With DFT-PBEsol, we obtain for perovskite BaZrO3 with 1 Sc substituting for Zr and 1 H interstitial per 8 formula units (lowest-energy configuration found, zero stress, space group Pm) (remark: not checked against measurements) a softest optical mode frequency at Γ (41 atoms per cell, LO-TO splitting not included) of 40 cm⁻¹ and an ω_max(Γ) (optical modes, 41-atom cell, no LO-TO splitting) of 3035 cm⁻¹.